{"formula": "slab model of the antipolar orthorhombic Pbca Hf₀.₅Zr₀.₅O₂ (211) surface (free-standing, 5 cation layers)", "case": "+3% equibiaxial strain, adsorbate-free, plane-by-plane Hf/Zr alternation, hkl relative to a 10.0 × 5.2 × 5.1 Å cell", "xc": "PBEsol on r2SCAN+rVV10 geometries", "remark": "not checked against measurements", "energy of the equally strained parent crystal relative to the unstrained bulk monoclinic (P21/c) phase [meV per cation]": 112.9}
{"formula": "m-ZrO₂", "case": "Ba substituting for Zr, charge -1, spin 1/2, about C1 symmetry, nucleus: O with 3 Zr at 2.06 to 2.14 Å, 2.7 Å from the atom with the most spin", "xc": "PBEsol on HSE06 geometries", "remark": "this charge is never the stable one", "¹⁷O hyperfine coupling (A_xx + A_yy + A_zz)/3 [MHz]": -3.88, "axial component of the ¹⁷O hyperfine tensor, (A∥ − A_iso)/2 [MHz]": -5.05, "¹⁷O quadrupole coupling constant [MHz]": -0.43, "spin density integrated over the atom's Voronoi cell [electrons]": 0.032}
{"formula": "chd* → cyclo[CH₂CHCHCHCHCH]* + H* on the (111) facet of Rh precovered with 3.0 PF₃ per square nanometre", "case": "1.01 nm² cell, chd: 1,3-cyclohexadiene", "xc": "optB88-vdW//rev-vdW-DF2", "remark": "the same calculation in rev-vdW-DF2 missed its lab check on clean surfaces' barriers; any barrier to entering the layer is left out; the saddle is mainly another motion than the bond's breaking", "apparent activation barrier, referenced to the gas-phase reactant [eV]": -1.87}
{"formula": "wurtzite ZnO", "case": "Co substituting for Zn, spin-polarized, total moment 4 μB at charge state +1 and 3 μB at charge state 0", "xc": "DD-r2SCAN", "remark": "such barriers missed their lab check, and real ones can be far lower", "classical e⁻ capture barrier (CCD curve crossing, q_initial = +1) [eV]": 0.26, "Marcus barrier for electron capture in charge state +1 [eV]": 0.25, "height of the crossing point above the initial-state minimum in the configuration coordinate diagram, hole capture at q = 0 [eV]": 0.07, "Marcus hole-capture barrier, q = 0 [eV]": 0.07}
{"formula": "(Al, V):HfO₂, antipolar orthorhombic Pbca, Al/(all cations) = 9.38%, V/(all cations) = 9.38%", "case": "0 GPa, Hf₂₆Al₃V₃O₆₄ quasirandom supercell, single configuration", "xc": "DFT-LDA", "remark": "not checked against measurements", "calculated energy band gap (counting any defect levels) [eV]": 1.75}
{"formula": "SiH₃N(CH₃)₂ + Si₂Cl₆ → CH₃N(CH₃)SiH₂SiCl₃ + SiHCl₃ (silylation, gas phase)", "xc": "ωB97X-D3(BJ)", "molar reaction entropy Δ_rS at T = 298 K and p = 1 bar [J/(mol K)]": 6.6, "zero-point energy difference (products minus reactants) [kJ mol⁻¹]": 2.4}
{"formula": "wurtzite GaN", "case": "defect pair of a native N interstitial and B substituting for Ga, charge +3, Cs symmetry, local vibrational mode: the 11th highest of 13, in a phonon gap", "xc": "DFT (r2SCAN)", "remark": "its lab check passed, but had no case like this", "harmonic frequency ω [cm-1]": 377, "harmonic LVM frequency (defect nitrogen as ¹⁵N instead of ¹⁴N) [cm-1]": 375, "ω_harm (defect B: ¹¹B → ¹⁰B) [cm-1]": 379}
{"formula": "the reaction Mo(PF3)3* → Mo(PF3)2* + PF3* on Si-terminated hexagonal MoSi2(10-11)", "xc": "r2SCAN+rVV10//rev-vdW-DF2", "remark": "this method puts whole depositions too far uphill", "reaction energy E_rxn, non-interacting separate adsorbates [eV]": 0.33}
{"formula": "reaction of Ta(NH₂)Cl₄ with NH₃ to form Ta(NH₂)₂Cl₃ and HCl in the gas phase", "xc": "r2SCAN-D4//ωB97X-D3(BJ)", "remark": "the same calculation in ωB97M-V missed its lab check on transition metals' reaction enthalpies", "Δ_rH(298 K) [kJ mol⁻¹]": 48.1}
{"formula": "amorphous Ga2O3", "case": "O atom (bonded to 3 Ga; 3.59 Å from the defect) at an O vacancy holding one H (charge +1; as H on metal; the missing O was bonded to 3 Ga; nearest metals Ga at 1.7 Å, Ga at 2.1 Å, Ga at 2.3 Å, Ga at 3.3 Å and Ga at 3.3 Å)", "xc": "DFT (r2SCAN)", "remark": "not checked against measurements; a learned potential made the glass; without the cell's charged background, about 0.2 eV higher per unit of positive charge; with the core hole its sign may differ", "initial-state O 1s core-level binding energy shift relative to the O average in the defect-free film [eV]": 0.14, "O 1s binding energy shift in the initial-state approximation, relative to the same atom without the defect [eV]": 0.13}
{"formula": "interstitial H near the interface of Al2O3 on In-terminated InAs(001)", "case": "2.0 Å into the InAs from interface 2, the lower cation-terminated (001) face of InAs against Al2O3, bonded to 1 As at charge +1, bonded to 1 In at charge -1, Fermi level at the VBM of InAs, against H2 molecules", "xc": "DFT (r2SCAN)", "remark": "one site in one model; includes a wider rearrangement of the stack; not converged with the cell's size; not checked against measurements", "E^f (q = +1) [eV]": -0.35}
{"formula": "TaN", "sg": "No. 189", "case": "Os impurity, chemical potentials bounded by the elemental phases or spontaneous vacancy formation, competing compounds not considered", "xc": "DFT (r2SCAN)", "remark": "this method missed its lab check; may not be converged with the cell's size; this route is in doubt", "equilibrium activation energy Q for diffusion via Ta vacancies in the Ta-rich limit, measured from its lowest-energy site [eV]": 6.12, "equilibrium E_a for Ta-vacancy-assisted diffusion from the ground-state site, N-rich [eV]": 3.42}
{"formula": "monoclinic HfO2", "sg": "P21/c", "case": "In on Hf's site next to interstitial Cu, charge -1, spin 1/2, about C1 symmetry, nucleus: Hf with 7 O at 2.07 to 2.28 Å and 1 Cu at 2.69 Å, 2.69 Å from the atom with the most spin", "xc": "r2SCAN on HSE06 geometries", "remark": "this charge is never the stable one", "spin density integrated over the atom's Voronoi cell [electrons]": 0.089}
{"formula": "amorphous Ga-Zn oxide (Ga:Zn = 5:1)", "case": "O atom (bonded to 3 Ga; 3.56 Å from the defect) at interstitial H (charge -1; as H on metal; nearest metals Ga at 1.7 Å, Ga at 1.9 Å, Ga at 2.7 Å, Ga at 3.3 Å and Ga at 3.4 Å)", "xc": "HSE06 on r2SCAN geometries", "remark": "such values missed their lab check; a learned potential made the glass; usually not the lowest form at this charge", "nuclear quadrupole coupling constant C_Q of ¹⁷O [MHz]": 5.92}
{"formula": "phosphorus-doped 2H-MoS₂ (P63/mmc) at a doping level of 5.8×10²⁰ atoms/cm³ (1.56% S-site substitution)", "case": "bulk layered structure, periodically repeated neutral impurities, r2SCAN+rVV10 lattice of the pure host, spin-orbit coupling not included", "xc": "TASK on r2SCAN+rVV10 geometries", "remark": "the same calculation in HSE06 missed its lab check; the band edge that is followed isn't the host's outermost in this method", "calculated ΔE_g on doping (host-like band edges) [eV]": -0.062}
{"formula": "hydroxylated bixbyite In₂O₃(111) with 3.4 bridging OH/nm²", "case": "reaction O-H* + Zr(NMe2)4 → O-Zr(NMe2)3* + HNMe2 (first ligand exchange), surface cell area 1.78 nm²", "xc": "HSE06-D3(BJ)//r2SCAN+rVV10", "remark": "not checked against measurements", "E_ads of the unreacted molecule (negative = bound) [eV]": -2.33, "E_rxn (separated products vs. separated reactants) [eV]": -1.98, "reaction energy from separated reactants to adsorbed products, before desorption [eV]": -2.68, "energy needed to release the adsorbed product into the gas phase [eV]": 0.71}
{"formula": "cubic Y₂O₃", "case": "defect pair of Zr substituting for Y and Si substituting for Y, charge 0, C1 symmetry, local vibrational mode: the highest of 3", "xc": "RPBE at r2SCAN's lattice", "remark": "its lab check passed, but had no case like this", "harmonic frequency ω [cm-1]": 736}
{"formula": "amorphous GeO2", "case": "reaction Ge-O + CH3OH → Ge-OCH3 + H-O of one molecule with one Ge-O bond, at one 1.76 Å bond picked as typical, with the attacked Ge bonded to 4 O, and the leaving O to 2 Ge at an angle of 126° to the bond", "xc": "rev-vdW-DF2 on r2SCAN+rVV10 geometries", "remark": "not checked against measurements; a learned potential made the glass", "energy of the pre-reaction complex relative to the gas-phase molecule and the bare glass [eV]": -0.52}
{"formula": "gaseous GeF4(OMe2)", "case": "name: (dimethyl ether)tetrafluorogermanium", "xc": "G0W0@ωB97X-D3(BJ)//ωB97X-D3(BJ)", "IE of occupied level 13, numbered from the top with degenerate levels merged [eV]": 18.4}
{"formula": "water-induced In–N bond scission in aqueous InCl₂(H₂O)-NHIn(OH)₂(H₂O) (a molecular model of InN)", "case": "hydrolyzed in pure water, 3 more waters included explicitly", "xc": "ωB97M-V/SMD//B3LYP-D4", "remark": "this method missed its lab check; includes the metal's uptake of water; the metal may hold too few waters; forms with a further bridge, which can be much lower, were left out", "electronic energy ΔE of the prereaction complex referenced to the free reactants [kJ mol⁻¹]": -92.1, "electronic energy of the transition state relative to the separated reactants (In-N breaks and 2 H transfers) [kJ/mol]": -18.8, "electronic energy of the product complex relative to the isolated reactants [kJ mol⁻¹]": -102.5}
{"formula": "free-standing α-Al₂O₃(0001) slab (corundum, R-3c) with 7 cation layers", "case": "1 scandium in place of aluminum per 78 Å² cell, outermost cation layer, clean surfaces, 2×2, Miller indices from a 4.8×4.8×13.0 Å cell", "xc": "PBEsol on r2SCAN+rVV10 geometries", "remark": "not checked against measurements", "solution energy (taking up bixbyite Sc2O3 and giving off corundum) [eV per Sc]": 0.339, "change in vacuum-level offset upon doping (face nearer the dopants minus far face) [eV]": -0.88}
{"formula": "clean p(2×2)-reconstructed Si₀.₅Ge₀.₅(100) surface with asymmetric dimers", "case": "Cl atom (bonded to Zr, and to Si of the surface; one of 2 alike) of intact adsorbed ZrCl4, at a coverage of 0.82/nm²", "xc": "PBEsol ΔSCF on r2SCAN+rVV10 geometries", "remark": "not checked against measurements; one random arrangement of the alloy", "Cl 2p3/2 XPS chemical shift referenced to the Cl atom bonded to Zr in the free ZrCl₄ molecule [eV]": -1.49}
{"formula": "clean NiSi(010) surface (indexed in Pnma with b as the shortest axis)", "case": "I atom (bonded to Hf, and to Ni and Si of the surface) of intact adsorbed HfI4, at a coverage of 0.89/nm²", "xc": "PBEsol ΔSCF on r2SCAN+rVV10 geometries", "remark": "its lab check passed, but had no case like this; the thin slab distorts; the surface is metastable, as it has a lower form; partly dissociated, with a bond stretched by over 18%; at best metastable, as a reacted form is lower", "I 3d5/2 core-level binding energy relative to E_F (calibrated against one experimental peak) [eV]": 619.37}
{"formula": "(110) face of bare tantalum", "case": "ordered monolayer of the carboxylic acid C13H10O2 (R-COOH → RCOO* + ½ H2, R = biphenyl-4-yl), molecular coverage 3.72 nm⁻², 2 per periodic cell", "xc": "r2SCAN+rVV10 on rev-vdW-DF2 geometries", "remark": "not checked against measurements", "φ (uncoated substrate) [eV]": 5.01}
{"formula": "the aqueous cleavage of the Si-N bond of Si(NHSiH3)F2-NHSiH3 (a cluster model of silicon nitride) by HF with HCl", "case": "3 further explicit waters, etchant at 1 mol/L, its parts already together, an alternative to the lowest path found, associative path", "xc": "ωB97M-V/C-PCM//B3LYP-D4", "remark": "this method missed its lab check; ωB97M-V's Si-N barriers are far below those from measured etch rates", "Gibbs free energy barrier at 25 °C (largest rise from the reactants or any preceding minimum) [kJ mol⁻¹]": 60.2}
{"formula": "gaseous Ru(acac)(CO)", "case": "name: (acetylacetonato)(carbonyl)ruthenium", "xc": "binary-encounter-Bethe (BEB) theory on G0W0 levels//ωB97X-D3(BJ)", "remark": "not checked against measurements", "Maxwellian electron-impact ionization rate coefficient at T_e = 2 eV [m³/s]": 1.2e-15, "Maxwellian electron-impact ionization rate coefficient at T_e = 3 eV [m³/s]": 7.6e-15, "Maxwellian electron-impact ionization rate coefficient at T_e = 5 eV [m³/s]": 4e-14, "Maxwellian electron-impact ionization rate coefficient at T_e = 10 eV [m³/s]": 1.9e-13}
{"formula": "extra O atom at an interstitial site near the amorphous Al₂O₃/amorphous SiO₂ interface", "case": "0.3 Å into the amorphous SiO2 from interface 2, bonded to 1 Al + 1 O + 1 Si at charge 0, bonded to 3 Al at charge -2", "xc": "DFT (r2SCAN)", "remark": "one site in one model; its depth differs with its charge; the same calculation in HSE06 missed its lab check", "effective correlation energy U_eff at charge state -1 [eV]": -0.16}
{"formula": "amorphous ternary oxide containing indium and zinc in a mole ratio of 1 to 1", "case": "O atom (bonded to 1 In and 3 Zn; to 1 In and 2 Zn without the defect; 3.44 Å from the defect) at interstitial H (charge -1; as a hydroxyl; nearest metals Zn at 2.5 Å, In at 2.6 Å, In at 2.8 Å, Zn at 2.8 Å and In at 3.5 Å)", "xc": "DFT (r2SCAN)", "remark": "such values missed their lab check; a learned potential made the glass; it may ionize in a larger cell; metals trap two of the electrons, and in HSE06 such forms are almost never as stable as charge +1; includes a lasting rearrangement of the glass", "nuclear quadrupole coupling constant C_Q of ¹⁷O [MHz]": 3.21, "quadrupolar asymmetry": 0.46}
{"formula": "bare AlN(10-10)", "case": "ordered monolayer of the carboxylic acid C7H5F9O2 (R-COOH → RCOO* + H*, R = 1H,1H,2H,2H-perfluorohexyl, H* on a surface anion), 3.24 molecules per nm², 1 per cell", "xc": "r2SCAN+rVV10 on rev-vdW-DF2 geometries", "remark": "not checked against measurements", "ΔE_rxn per molecule (vs uncoated surface + gas, negative if favourable) [eV]": -5.44}
{"formula": "bilayer of BiTeCl (Cl-Bi-Te from the bottom) on BiTeCl (Te-Bi-Cl from the bottom) in AbC BcA stacking", "case": "stacking listed bottom to top, anions in uppercase", "xc": "optB86b-vdW", "remark": "not checked against measurements", "calculated energy band gap [eV]": 1.77}
{"formula": "gaseous FeCp(CO)2", "case": "name: dicarbonyl(cyclopentadienyl)iron", "xc": "G0W0@ωB97X-D3(BJ)//ωB97X-D3(BJ)", "remark": "not checked against measurements", "IE of occupied level 25, numbered from the top with degenerate levels merged [eV]": 34.2}
{"formula": "diamond cubic Si", "sg": "Fd-3m", "case": "Au on Si's site next to interstitial C, net spin 2 μB at charge +1 and 1 μB at charge 0", "xc": "DD-r2SCAN", "remark": "the same atoms are lower as another defect; the spin is unsure; such values missed their lab check", "relaxation energy in charge state +1, from the equilibrium geometry of charge state 0 [eV]": 0.09, "Huang–Rhys factor for lattice relaxation after the charge-state change 0 → +1, evaluated in charge state +1": 4.6, "effective phonon frequency ħΩ for charge state +1 in the +1/0 configuration coordinate diagram [meV]": 20, "relaxation energy in charge state 0, from the equilibrium geometry of charge state +1 [eV]": 0.06, "Huang–Rhys factor for lattice relaxation after the charge-state change +1 → 0, evaluated in charge state 0": 3.0, "effective phonon frequency ħΩ for charge state 0 in the +1/0 configuration coordinate diagram [meV]": 21}